Simulation summary

Formula; System; Method; Remark; ΔE_rxn per additional molecule for a coverage change from 2.59 to 3.24 nm⁻² (exothermic if negative) [eV]
pristine AlN(10-10); ordered monolayer of the phosphonic acid C2H7O3P (R-PO(OH)2 → RPO3H* + H*, R = ethyl, H* on a surface anion); BEEF-vdW on rev-vdW-DF2 geometries; "not checked against measurements; a small difference, which magnifies errors; at one density or more, protons moved, so the layer isn't quite the equation's product"; -6.8